Computed values

Q: What does r2SCAN give for trigonal Hf5Si3 (space group P-31m)?
A: The cell parameter a is 7.865 Å and the lattice parameter c is 5.475 Å.

Q: What does HSE06 give for the (100) tetragonal CaCo2Si2N surface (space group I4/mmm) (7.4 Å film)?
A: The theoretical bandgap energy is 0.00 eV.

Task: estimate the HSE06 result for a neutral Li interstitial in RbHgTlCl6 (space group P312) (27-atom cell).
Answer: theoretical max. energy gap near E_F 2.632 eV, theoretical energy of the lowest unoccupied state relative to the highest occupied state 0.000 eV and largest local magnetic moment (spin contribution) 0.113 μ_B

Task: estimate the LDA result for neutral C(i) in rhombohedral Ti4SnTe8 (space group R-3m) (26-atom cell).
Answer: theoretical energy of the lowest unoccupied state relative to the highest occupied state 0.000 eV